Simulation summary

Calculations on $\mathrm{Pb_{Ga}}$ in beta-Ga$_{2}$O$_{3}$ (space group C2/m, no. 12) (octahedral Ga site, +1 charge state, phonon-carrier scattering neglected, defect concentration 1×10²⁰ cm⁻³, lattice parameters b < c < a) with r2SCAN + T-matrix and Boltzmann transport (remark: this method missed its lab check on dopants that give free carriers; the defect's scattering is probably a little low) yield a κ$_{L}$ along a at 300 K of 10.8 W/(m K), a b-axis lattice thermal conductivity κ$_{lat}$ at 300 K of 17.6 W/(m K) and a lattice thermal conductivity perpendicular to the ab plane at 300 K of 13.6 W/(m K).

Calculations on $\mathrm{Pt_{Al}}$ in 2H-AlN (q = +1, 2 unpaired e⁻, directional avg., excl. free-carrier scattering) with PBEsol (partly with r2SCAN force constants) + T-matrix and Boltzmann transport (remark: the same calculation in r2SCAN missed its lab check on dopants that give free carriers; the defect's scattering is probably a little low; leaves out scattering by the defect's spin or reorientation) yield a lattice thermal conductivity κ$_{L}$ (300 K, 1e17 defects/cm³) of 309 W/(m K), a κ$_{L}$ at 300 K with 1 × 10¹⁸ defects/cm³ of 291 W/(m K), a phonon thermal conductivity at 300 K and a defect density of 1 × 10¹⁹ cm⁻³ of 225 W/(m K), a k$_{ph}$ (300 K, defect conc. 1e20 cm⁻³) of 96.3 W/(m K) and a lattice thermal conductivity at 300 K for a defect concentration of 1 × 10²¹ cm⁻³ of 21.8 W/(m K).

With PBEsol (partly with r2SCAN force constants) + T-matrix and Boltzmann transport, we obtain for $\mathrm{As_{i}}$ in 4H-SiC (4H host, orientation-averaged, defect in the +5 charge state, scattering by free electrons and holes omitted) (remark: the same calculation in r2SCAN missed its lab check on dopants that give free carriers; the defect's scattering is probably a little low; rough, as it's largely extrapolated to long waves; from a small supercell, whose images affect the defect strongly) a lattice thermal conductivity at 300 K for a defect concentration of 1 × 10²¹ cm⁻³ of 59.5 W/(m K).

Calculations on $\mathrm{Ti_{C}}$ in diamond (C) (1 × 10²⁰ cm⁻³ defects in the -1 charge state, 1 unpaired electron each, excluding scattering by free carriers) with r2SCAN + T-matrix and Boltzmann transport (remark: this method missed its lab check on dopants that give free carriers; leaves out scattering by the defect's spin or reorientation; rough, as its electronic state depends on the k-points) yield a phonon thermal conductivity at 300 K with the defect's mass mismatch but unchanged force constants of 729 W/(m K) and a lattice thermal conductivity at 300 K with defect scattering from force-constant changes only of 526 W/(m K).

With HSE06 (partly with r2SCAN force constants) + T-matrix and Boltzmann transport, we obtain for $\mathrm{Fe_{Al}}$ in sapphire (Al$_{2}$O$_{3}$) (orientation-averaged, defect charge +1, spin moment 2 μ$_{B}$, concentration 1·10²⁰ cm⁻³, neglecting scattering by free electrons and holes) (remark: the same calculation in r2SCAN missed its lab check on dopants that give free carriers; the defect's scattering is probably a little low; leaves out scattering by the defect's spin or reorientation; the change in the bonds probably reaches beyond the atoms calculated) a lattice thermal conductivity at 300 K with defect scattering from force-constant changes only of 34.4 W/(m K).

With HSE06 (partly with r2SCAN force constants) + T-matrix and Boltzmann transport, we obtain for $\mathrm{W_{B}}$ in cubic BP (neutral charge state, 1 unpaired electron, defect concentration 1 × 10²⁰ cm⁻³) (remark: the same calculation in r2SCAN missed its lab check; leaves out scattering by the defect's spin or reorientation; rough, as its electronic state depends on the k-points; the force constants are rough) a phonon thermal conductivity at 300 K with the defect's mass mismatch but unchanged force constants of 133 W/(m K) and a lattice thermal conductivity at 300 K with defect scattering from force-constant changes only of 194 W/(m K).

Calculations on $\mathrm{Ir_{Si}}$ in β-Si$_{3}$N$_{4}$ (defects of charge +1 at 1 × 10²⁰ cm⁻³, no scattering by free electrons or holes) with HSE06 (partly with r2SCAN force constants) + T-matrix and Boltzmann transport (remark: the same calculation in r2SCAN missed its lab check on dopants that give free carriers; the defect's scattering is probably a little low; this method makes the pure crystal's conductivity far too high) yield a 300 K lattice thermal conductivity k$_{⊥c}$ of 40.0 W/(m K) and a κ$_{L}$ ∥ c at 300 K of 76.7 W/(m K).

Calculations on Fe on B's site in BN (space group F-43m) (charge -1, 4 unpaired electrons, no free-carrier scattering, 1e20 defects/cm³) with r2SCAN + T-matrix and Boltzmann transport (remark: this method missed its lab check on dopants that give free carriers; leaves out scattering by the defect's spin or reorientation) yield a phonon thermal conductivity at 300 K with the defect's mass mismatch but unchanged force constants of 379 W/(m K).